Compound, Case, Theory, Work function [eV]
YCu₂Si₂, "(100)-oriented slab, about 8 Å thick, with Ni for the outermost Cu", HISS, 4.30